First-principles data

Formula  Space group  Theory  Calculated energy gap [eV]  experimental value
monoclinic NiGa2Cl8  C2/c, no. 15  HSE06  4.4  -
trigonal NiV2Se4  P-3m1, no. 164  HSE06  1.3  -
orthorhombic K2TiF5  Pnma, no. 62  HSE06  3.2  -
monoclinic C11H12O2S2  P2_1, no. 4  HSE06  3.7  -
Sr2HfO4  Pbam  HSE06  5.0  -
ZnGaON  P3m1  HSE06  1.0  -
orthorhombic NaAgSrBr4  Imma, no. 74  r2SCAN+rVV10  3.4  -
orthorhombic La2AlSn2  Immm, no. 71  r²SCAN  0.0  -
monoclinic CsYFeS3  P2_1/m, no. 11  r2SCAN+rVV10  0.4  -
MgCdZn2S4  I-42m  HSE06  3.2  -
Cs2CuI2Cl4  I4/mmm  HSE06  1.8  -
PtO  P42/mmc  HSE06  1.0  PtO (phase not stated): band gap = 1.3 eV (anodic passive film on the metal)
InMoO4  P-3m1  GW (G0W0@r2SCAN)  5.5  -
trigonal BaThV2O8  P-3m1, no. 164  r²SCAN  4.0  -
monoclinic TeSe2  P2, no. 3  HSE06  0.9  -
Ca2MgGaN  P4/mmm  r²SCAN  0.0  -